Computed values

## Co(0001) with adsorbed COS and no other surface species or termination layer, coverage 1.19 per nm², reacted: split into CO (on Co) and S (on Co), 1 S-C bond opened
rev-vdW-DF2 results
remark: the same calculation in r2SCAN+rVV10 missed its lab check; other products may be lower
reactive adsorption energy relative to the gas-phase molecule (negative = exothermic): -3.24 eV